Simulation summary

Se5S [P1], -2% uniaxial strain along [001] / GLLB-SC / electron effective mass: 0.29 electron masses
As2B3N2Sb [P3m1] / PET-OMAD-S (machine-learned potential) (remark: without LO-TO splitting) / highest zone-center phonon: 948 cm⁻¹
Ga4NP3 [P-43m] / GFN1-xTB (tight binding) / shear modulus (Hill average): 40.37 GPa / Young's modulus (Hill average): 102.0 GPa / elastic constant C11: 110.5 GPa / elastic constant C12: 52.57 GPa / elastic constant C44: 50.41 GPa / Poisson's ratio (Hill average): 0.264
N8Si3Zr3 [P-6] / PET-OMAD-S (machine-learned potential) / lowest optical phonon at the zone centre (negative if imaginary): -141.7 cm⁻¹
MnS3Zn2 [I-4m2] / HSE06 / magnetic moment: 0.0 μB per atom
C3HfNbTa [P3m1] / PBE / lattice constant a: 3.206 Å / lattice constant c: 7.848 Å / density: 11.61 g/cm³ / mean distance to the nearest neighbour: 2.254 Å / shortest distance from C to its first shell of neighbours: 2.232 Å / longest distance from C to its first shell of neighbours: 2.311 Å
C2LaNb [P4/mmm], constrained to the ScNbC2 lattice / PBE / density of states within about 0.2 eV of the Fermi level: 0.272 states/eV per atom / mean Fermi velocity: 5.224 10⁵ m/s
C2N2Ta3V [P3m1] / PET-OMAD-S (machine-learned potential) (remark: without LO-TO splitting) / highest zone-center phonon: 675 cm⁻¹